DFT results

r2SCAN run on RhSi in Pnma, Ag migration by the vacancy mechanism, on Si's site, paired with a vacancy of Si, axes b < a < c, rich limits set by the pure elements or spontaneous vacancies, ignoring other compounds (remark: this method missed its lab check; diffusion in real samples may be far faster) finished: activation energy of diffusion with equilibrium vacancies (Rh-rich) = 1.74 eV, activation energy of diffusion with equilibrium vacancies (Si-rich) = 3.44 eV